At the DFT-PBEsol level, tetragonal Ge3 Mo1 Si3 W2 (space group I4mm, #107) (+1% (001) biaxial strain) (remark: doubtful: the average over energy may be far from the value at the Fermi level itself, and can even change the other way) shows a density of electronic states g(E) within roughly 0.2 eV on either side of the Fermi level of 0.162 states/eV per atom.
According to r2SCAN+rVV10, monoclinic Pb1 Si1 Sn2 (space group P2$_1$/m, #11) (fixed Sn$_2$GeSi cell) has a density of electronic states g(E) within roughly 0.2 eV on either side of the Fermi level of 0.348 states/eV per atom.